formula & system & functional & remark & height of the film's outermost N atom relative to its last cation plane [angstrom] \\
\hline
a shorted capacitor of wurtzite Al0.67Sc0.33N (0001) between Ti-ended TiN(111) electrodes & 8 cation planes thick, ordered alloy with zigzag chains of the rarer cation, rock-salt TiN strained to fit the film, abrupt single-domain model, with 1/3 H added for each outermost cation at its top interface, polarized away from the top interface, at the interface that the polarization points away from & r2SCAN+rVV10 & not checked against measurements; the electrode is strained by up to 5.6% & 0.87 \\